Calculated properties

KAlBr4 in Pnna, no. 52 by r²SCAN+rVV10 → 3p orbital population per K atom (occupied states) 6.0, occupied K 3p band centre relative to the VBM -11.83 eV, 3p orbital population per Al atom (occupied states) 1.6, 4p orbital population per Br atom (occupied states) 5.5, occupied Br 4p band centre relative to the VBM -1.32 eV
Tl3La2NdTe6 in C2/m, no. 12 by r²SCAN+rVV10 → 6s orbital population per Tl atom (occupied states) 1.9, occupied Tl 6s band centre relative to the VBM -5.02 eV, 6p orbital population per Tl atom (occupied states) 1.0, 5d orbital population per La atom (occupied states) 1.8, 4f orbital population per La atom (occupied states) 0.2, occupied La 4f band centre relative to the VBM -1.60 eV
BaCa2Ag9 in R-3m by DFT-r2SCAN → 5p orbital population per Ba atom (occupied states) 6.0, Ba 5p-band center vs. EF (occupied states) -14.06 eV, 4d orbital population per Ag atom (occupied states) 9.9, Ag 4d-band center vs. EF (occupied states) -4.90 eV
RbNa2ScI6 in R3, no. 146 by r²SCAN+rVV10 → 4p orbital population per Rb atom (occupied states) 6.0, occupied Rb 4p band centre relative to the VBM -9.73 eV, 3d orbital population per Sc atom (occupied states) 1.6, 5p orbital population per I atom (occupied states) 5.5, occupied I 5p band centre relative to the VBM -1.10 eV
LiAc2PdO6 in P21/c by DFT-r2SCAN → 4d orbital population per Pd atom (occupied states) 7.7, Pd 4d-band center vs. EF (occupied states) -4.32 eV, 6d orbital population per Ac atom (occupied states) 1.0, Ac 6d-band center vs. EF (occupied states) -2.47 eV, 5f orbital population per Ac atom (occupied states) 0.4, Ac 5f-band center vs. EF (occupied states) -2.19 eV
C30H41KO6Si in R3m, no. 160 by r²SCAN+rVV10 → 3p orbital population per K atom (occupied states) 6.0, occupied K 3p band centre relative to the VBM -13.17 eV, 1s orbital population per H atom (occupied states) 0.7, occupied H 1s band centre relative to the VBM -6.16 eV, 3p orbital population per Si atom (occupied states) 2.1, occupied Si 3p band centre relative to the VBM -3.01 eV
Li5AuO4 in C2/m, no. 12 by DFT-r2SCAN → 5d orbital population per Au atom (occupied states) 8.8, occupied Au 5d band centre relative to the VBM -4.02 eV, 2p orbital population per O atom (occupied states) 5.3, occupied O 2p band centre relative to the VBM -2.17 eV
V6NiIr in Pm-3, no. 200 by DFT-r2SCAN → 3d orbital population per V atom (occupied states) 4.0, V 3d-band center vs. EF (occupied states) -1.90 eV, 3d orbital population per Ni atom (occupied states) 8.7, Ni 3d-band center vs. EF (occupied states) -2.68 eV, 5d orbital population per Ir atom (occupied states) 7.8, Ir 5d-band center vs. EF (occupied states) -4.18 eV
ScZr2Co3 in P-3m1, no. 164 by DFT-r2SCAN → 3d orbital population per Sc atom (occupied states) 1.9, Sc 3d-band center vs. EF (occupied states) -2.02 eV, 4d orbital population per Zr atom (occupied states) 3.2, Zr 4d-band center vs. EF (occupied states) -2.34 eV, 3d orbital population per Co atom (occupied states) 7.8, Co 3d-band center vs. EF (occupied states) -2.22 eV
B2 NdMg by DFT-r2SCAN → 5d orbital population per Nd atom (occupied states) 2.7, Nd 5d-band center vs. EF (occupied states) -1.08 eV
La2RhGe2 in C2/m, no. 12 by DFT-r2SCAN → 5d orbital population per La atom (occupied states) 2.1, La 5d-band center vs. EF (occupied states) -2.15 eV, 4f orbital population per La atom (occupied states) 0.2, La 4f-band center vs. EF (occupied states) -1.57 eV, 4d orbital population per Rh atom (occupied states) 8.3, Rh 4d-band center vs. EF (occupied states) -2.44 eV
HoMnSi in Pnma by DFT-r2SCAN → 5d orbital population per Ho atom (occupied states) 2.3, Ho 5d-band center vs. EF (occupied states) -2.35 eV, 3d orbital population per Mn atom (occupied states) 5.6, Mn 3d-band center vs. EF (occupied states) -3.01 eV, 3p orbital population per Si atom (occupied states) 3.4, Si 3p-band center vs. EF (occupied states) -2.74 eV
delta1-LiZnPO4 by DFT-r2SCAN → 3d orbital population per Zn atom (occupied states) 9.9, occupied Zn 3d band centre relative to the VBM -3.84 eV, 3p orbital population per P atom (occupied states) 1.1, occupied P 3p band centre relative to the VBM -5.02 eV, 2p orbital population per O atom (occupied states) 5.2, occupied O 2p band centre relative to the VBM -2.78 eV
Rb2NaMnO4 in P2_1/m, no. 11 by r²SCAN+U → 4p orbital population per Rb atom (occupied states) 6.0, occupied Rb 4p band centre relative to the VBM -10.31 eV, 3d orbital population per Mn atom (occupied states) 4.8, occupied Mn 3d band centre relative to the VBM -4.28 eV, 2p orbital population per O atom (occupied states) 5.0, occupied O 2p band centre relative to the VBM -2.76 eV
C3H5N5O in P2_1/c, no. 14 by r²SCAN+rVV10 → 2p orbital population per N atom (occupied states) 3.8, occupied N 2p band centre relative to the VBM -4.43 eV
K3CeY2S6 in C2/m, no. 12 by r²SCAN+rVV10 → 3p orbital population per S atom (occupied states) 4.9, occupied S 3p band centre relative to the VBM -3.25 eV
Nb2Co3Ni3 in Pmmm, no. 47 by DFT-r2SCAN → 4d orbital population per Nb atom (occupied states) 4.4, Nb 4d-band center vs. EF (occupied states) -3.57 eV, 3d orbital population per Co atom (occupied states) 7.9, Co 3d-band center vs. EF (occupied states) -2.06 eV, 3d orbital population per Ni atom (occupied states) 8.8, Ni 3d-band center vs. EF (occupied states) -2.45 eV
K3SmGa3B12S12I in P6_322, no. 182 by DFT-r2SCAN → 3p orbital population per K atom (occupied states) 6.0, occupied K 3p band centre relative to the VBM -13.15 eV, 5d orbital population per Sm atom (occupied states) 1.5, 4s orbital population per Ga atom (occupied states) 1.0, occupied Ga 4s band centre relative to the VBM -6.93 eV, 4p orbital population per Ga atom (occupied states) 1.6
Na2CaThSe4 in P2/m by r²SCAN+rVV10 → 6d orbital population per Th atom (occupied states) 2.3, 5f orbital population per Th atom (occupied states) 0.6, occupied Th 5f band centre relative to the VBM -0.92 eV, 4p orbital population per Se atom (occupied states) 4.9, occupied Se 4p band centre relative to the VBM -1.33 eV
HfSnS2 in R-3m, no. 166 by DFT-r2SCAN → 5d orbital population per Hf atom (occupied states) 2.9, 5s orbital population per Sn atom (occupied states) 1.8, Sn 5s-band center vs. EF (occupied states) -6.53 eV, 5p orbital population per Sn atom (occupied states) 2.0, Sn 5p-band center vs. EF (occupied states) -3.00 eV, 3p orbital population per S atom (occupied states) 4.6
Hf4MnSb2 in I4/mcm by DFT-r2SCAN → 5p orbital population per Sb atom (occupied states) 3.7, Sb 5p-band center vs. EF (occupied states) -3.05 eV
Cu15Ta3Nb2S20 in P-42m by DFT-r2SCAN → 3d orbital population per Cu atom (occupied states) 9.7, occupied Cu 3d band centre relative to the VBM -2.08 eV, 5d orbital population per Ta atom (occupied states) 4.0, 4d orbital population per Nb atom (occupied states) 4.2, 3p orbital population per S atom (occupied states) 4.6, occupied S 3p band centre relative to the VBM -3.54 eV
Cu7Ga in Fm-3m, no. 225 by DFT-r2SCAN → 3d orbital population per Cu atom (occupied states) 9.8, Cu 3d-band center vs. EF (occupied states) -3.17 eV, 4s orbital population per Ga atom (occupied states) 1.4, Ga 4s-band center vs. EF (occupied states) -7.33 eV, 4p orbital population per Ga atom (occupied states) 2.9, Ga 4p-band center vs. EF (occupied states) -4.28 eV
Cs2LiNbS4 in P-1, no. 2 by r²SCAN+rVV10 → 5p orbital population per Cs atom (occupied states) 6.0, occupied Cs 5p band centre relative to the VBM -7.22 eV, 4d orbital population per Nb atom (occupied states) 3.9, 3p orbital population per S atom (occupied states) 4.8, occupied S 3p band centre relative to the VBM -1.37 eV